formula & case & method & remark & result \\
\hline
the gas-phase reaction Al(CH3CH(CH2)CH3)2(MeCp) → Al(CH3CH(CH2)CH3)(MeCp)(CH3) + CH3CHCH2 & - & r²SCAN+rVV10//PBE0-D3(BJ) & the same calculation in ωB97M-V missed its lab check on main-group barriers; a bond opens before this saddle, over an unknown barrier & ΔH‡_298 (single step) 152.8 kJ/mol \\
the gas-phase reaction SiMeCl3 + NH3 → SiMeCl2(NH2) + HCl & - & CCSD(T)//PBE0-D3(BJ) & not checked against measurements; the barrier from the reactants' complex may be much higher & enthalpy of activation, ΔH‡, at T = 298 K for a single step, with separated reactants as the zero of enthalpy 62.2 kJ/mol \\
the gas-phase reaction Ru(EtCp)2 + Si(OH)(NH2)3 → Ru(OSi(NH2)3)(EtCp) + EtCpH & second reactant: a molecular model of a silanol on nitride; surface modeled: silicon nitride; EtCpH: 1-ethylcyclopentadiene & r²SCAN-D4//ωB97X-D3(BJ) & not checked against measurements; the saddle lies below the separated products; another of the model's groups binds in the highest saddle, which may lie too low; part of the path wasn't followed, so the barrier may be higher & enthalpy of the singlet transition state relative to the separated reactants at 298 K 141.4 kJ/mol \\
gas-phase protolysis Mo(CH2CHCH2)Cp(CO)2 + N2H4 → Mo(NH2NH)Cp(CO)2 + CH3CHCH2 & - & PBE0-D3(BJ)//ωB97X-D3(BJ) & the same calculation in ωB97M-V missed its lab check on activation energies & enthalpy of the singlet transition state relative to the separated reactants at 298 K 99.6 kJ/mol \\
SnCl + SiH$_3$Cl abstraction channel of the gas-phase SnCl$_2$ + SiH$_3$ reaction & - & r²SCAN-D4//ωB97X-D3(BJ) & the same calculation in ωB97M-V missed its lab check on activation energies & activation enthalpy ΔH‡ at 298 K for the doublet pathway from isolated reactants -41.2 kJ/mol \\
the gas-phase reaction SeH(NiPr2) → Se + HNiPr2 & - & CCSD(T)//PBE0-D3(BJ) & not checked against measurements; the products need a change of spin & ΔH^‡(298 K), single step 127.1 kJ/mol \\
gas-phase reaction Ta(NEtMe)5 + H2O → Ta(NEtMe)4(OH) + HNEtMe & - & PBE0-D3(BJ) & not checked against measurements; the reactants first form a complex; the barrier from the reactants' complex may be much higher & enthalpy of activation, ΔH‡, at T = 298 K for a single step, with separated reactants as the zero of enthalpy -6.3 kJ/mol; ΔS‡ (298 K, 1 bar), one step, relative to separated reactants -166 J/(mol K) \\
gas-phase reaction RuO4 + SiH3NHSiH3 → RuO3(N(SiH3)2)(OH) & second reactant: a molecular model of an imide bridge; surface modeled: silicon nitride & PBE0-D3(BJ)//ωB97X-D3(BJ) & not checked against measurements; spin-contaminated; part of the path wasn't followed, so the barrier may be higher & enthalpy of the singlet transition state relative to the separated reactants at 298 K 118.8 kJ/mol \\
MoO$_2$I$_2$ + CO → MoOI$_2$ + CO$_2$ (O transfer, gas phase) & - & ωB97M-V//ωB97X-D3(BJ) & this method missed its lab check on activation energies & enthalpy of the singlet transition state relative to the separated reactants at 298 K 125.1 kJ/mol \\
gas-phase protolysis Ir(C2H4)2Cp + N2H4 → Ir(NH2NH)(C2H4)2 + CpH & - & ωB97M-V//ωB97X-D3(BJ) & this method missed its lab check on activation energies & enthalpy of the singlet transition state relative to the separated reactants at 298 K 148.7 kJ/mol \\
gas-phase ligand-exchange reaction B(CH$_3$)$_3$ + Si$_2$H$_6$ → BH(CH$_3$)$_2$ + CH$_3$SiH$_2$SiH$_3$ & - & PBE0-D3(BJ)//ωB97X-D3(BJ) & not checked against measurements & enthalpy of the singlet transition state relative to the separated reactants at 298 K 93.2 kJ/mol \\
the gas-phase reaction SiH3(NEt2) → SiH3(NHEt) + C2H4 & - & ωB97M-V//PBE0-D3(BJ) & not checked against measurements & ΔH^‡(298 K), single step 285.7 kJ/mol; Gibbs activation energy of the one-step reaction at 298 K and 1 bar 287 kJ/mol; Gibbs activation energy of the one-step reaction at 500 K and 1 bar 287 kJ/mol; Gibbs activation energy of the one-step reaction at 700 K and 1 bar 287 kJ/mol \\
gas-phase ligand-exchange reaction Rh(CH$_2$CHCH$_2$)$_3$ + SiH$_2$Cl$_2$ → RhH(CH$_2$CHCH$_2$)$_2$ + SiHCl$_2$CH$_2$CHCH$_2$ & - & PBE0-D3(BJ)//ωB97X-D3(BJ) & not checked against measurements; part of the path wasn't followed, so the barrier may be higher & enthalpy of the singlet transition state relative to the separated reactants at 298 K 63.9 kJ/mol \\
gas-phase reaction NbBr5 + NH3 → NbBr4(NH2) + HBr & - & CCSD(T)//PBE0-D3(BJ) & not checked against measurements; the barrier from the reactants' complex may be much higher & enthalpy of activation, ΔH‡, at T = 298 K for a single step, with separated reactants as the zero of enthalpy 33.4 kJ/mol \\
the gas-phase abstraction AlCl3 + SiCl3 → AlCl2 + SiCl4 & - & ωB97M-V//ωB97X-D3(BJ) & this method missed its lab check on activation energies & activation enthalpy ΔH‡ at 298 K for the doublet pathway from isolated reactants 37.9 kJ/mol \\
gas-phase reaction Si(OCH3)3(CH2CH2CH3) + SiF(OH)(OSiH3)2 → Si(OCH3)2(CH2CH2CH3)(OSiF(OSiH3)2) + CH3OH & second reactant: a molecular model of a silanol beside a fluoride; surface modeled: silica & r²SCAN-D4//ωB97X-D3(BJ) & not checked against measurements & enthalpy of the singlet transition state relative to the separated reactants at 298 K 45.3 kJ/mol \\